Crystal & Space group & Method & Result \\
\hline
Ba1 Hg1 Sn1 Sr1 & F$\bar{4}$3m & r2SCAN with spin-orbit coupling & r²SCAN band gap including spin–orbit coupling 0.16 eV \\
Au1 Bi2 Lu3 Tm3 & P$\bar{6}$2m & r2SCAN, harmonic & r2SCAN wavenumber of the lowest Γ-point optical phonon (negative when imaginary) 58 cm-1; highest optical phonon frequency at the Gamma point calculated with r2SCAN without LO/TO splitting 130 cm-1; minimum r2SCAN phonon frequency at cell-doubling zone-boundary points (negative if imaginary) -14 cm-1; largest imaginary phonon frequency (r2SCAN, given as negative, 0 if none) -14 cm-1; highest r2SCAN phonon frequency 144 cm-1 \\
Cs1 Pb1 & P4$_{2}$/n & r2SCAN & net magnetization 0.00 μB/atom \\
F2 Na1 & I4/mmm & r2SCAN+rVV10 & E$_{f}$ -2.00 eV atom⁻¹ \\
Ag1 As1 Cs2 Se4 & Fddd & PBE & volume per atom 38.1 Å³ per atom \\
F4 La1 Rb1 & P4/mmm & PBEsol & E$_{f}$ -3.70 eV atom⁻¹ \\
CrTa2O6 & P21/c & PBEsol+DMFT at 600 K, paramagnetic & maximum DMFT instantaneous local moment √⟨m_z²⟩ 3.90 Bohr magnetons; largest dynamically screened local magnetic moment along a single axis in the paramagnetic phase (DMFT) 3.8 Bohr magnetons; calculated energy gap of the paramagnetic state from dynamical mean-field theory 1.3 eV \\
delta-zirconium(II) hydride & - & PBE & net magnetization 0.00 μB/atom \\
Bi2 Fe1 K1 O6 & P2$_{1}$ & r2SCAN & volume per atom 13.4 Å³ per atom \\
marcasite-type RuP2 & Pnnm & HSE06 & E$_{f}$ -0.83 eV atom⁻¹ \\
CuMg4Ni2O8 & P-1 & r2SCAN & maximum magnetic moment on an individual atom 1.64 Bohr magnetons; saturation magnetisation μ_0M_s 0.00 T; energetic preference for ferromagnetism over the lowest-lying alternative ordering -8 meV per magnetic atom \\
Ba1 Br2 Mo1 O3 & P3m1 & r2SCAN+rVV10 & net magnetization 0.00 μB/atom \\
Fe2 Ga1 Li1 & I4/mmm & r2SCAN & maximum magnetic moment on an individual atom 2.72 Bohr magnetons; saturation magnetisation μ_0M_s 1.18 T; absolute DOS spin polarization at E$_{F}$ 35 %; energetic preference for ferromagnetism over the lowest-lying alternative ordering 14.6 meV per magnetic atom \\
Ca1 Cd1 Zn1 & P$\bar{6}$m2 & PBEsol & volume per atom 22.8 Å³ per atom \\
Be1 Mn1 Ni1 O4 & P4$_{1}$22 & r2SCAN+U & B$_{0}$ 207 GPa \\
Ge1 Ir1 Mn2 & I4/mmm & r2SCAN & maximum magnetic moment on an individual atom 3.70 Bohr magnetons; saturation magnetisation μ_0M_s 0.00 T; absolute DOS spin polarization at E$_{F}$ 0.0 %; energetic preference for ferromagnetism over the lowest-lying alternative ordering -135.3 meV per magnetic atom \\